Calculated properties

formula, space group, theory, remark, enthalpy of mixing ΔH_mix from the Fm-3m end members NiSi2 and RuSi2 [meV per atom]
NiRuSi4, No. 123, DFT (r2SCAN), doubtful: it includes the strain energy of another functional's geometry, -60.53